* Ta₂WMoN₄ (P3m1), P-for-N substitution (next to 6 Ta), 1/16 substitution: PBEsol energy of substitution 3.3 eV
* Y₈CP₃S₄ (R-3m), Lu-for-Y substitution (next to 1 C, 2 P and 3 S), 1/16 substitution: r²SCAN energy of substitution 0.2 eV
* rutile-type NiF₂, Cu-for-Ni substitution, 1/8 substitution: PBEsol energy of substitution 0.6 eV
* kotulskite (PdTe) (P6₃/mmc), S-for-Te substitution, 1/16 substitution: BEEF-vdW energy of substitution 0.6 eV
* Hf3Zr4N7 (R3), P substituting for N (site 2 of 3), 1 in 14: HSE06 energy of substitution 3.1 eV
* Cu₃Al (Pmmn), Au-for-Cu substitution (site 2 of 2), 1/24 substitution: r²SCAN energy of substitution 0.0 eV
* Rh₂ZnSn₄ (R-3m), Cu-for-Zn substitution, 1/4 substitution: HSE06 energy of substitution 0.2 eV
* chalcopyrite ZnGeP2 (I-42d), Ag substituting for Zn, 1 in 10: BEEF-vdW (remark: doubtful: it includes the strain energy of another functional's geometry) energy of substitution 1.7 eV
* ScZrN₂ (R-3m), As-for-N substitution, 1/14 substitution: r²SCAN+D3(BJ)-ATM energy of substitution 4.6 eV
* KInGe₂O₆ (C2/c), P-for-O substitution (site 2 of 3), 1/24 substitution: r²SCAN+D3(BJ)-ATM energy of substitution 5.6 eV
* Nb7Au (P4/mmm), Ta substituting for Nb (site 3 of 3), 1 in 28: PBEsol energy of substitution 0.0 eV
* Ca₂Ag₄Zn₃Al (C222), Li-for-Zn substitution (8-fold site), 1/9 substitution: PET-OMat-S (machine-learned potential) energy of substitution -0.1 eV
* alpha-Sr₂VO₄ (I4/mmm), Na-for-Sr substitution, 1/10 substitution: r²SCAN energy of substitution 2.7 eV
* A15 Ti₃Pt, Mo-for-Ti substitution, 1/24 substitution: SevenNet-0 (machine-learned potential) energy of substitution -0.1 eV
* WPt₆Cu (P4/mmm), Ga-for-Pt substitution (next to 4 Cu and 8 Pt), 1/24 substitution: PET-OMat-S (machine-learned potential) energy of substitution -0.8 eV
* Ti₂CSb (R-3m), B-for-C substitution, 1/7 substitution: LDA+SOC (remark: doubtful: it includes the strain energy of another functional's geometry) energy of substitution 0.9 eV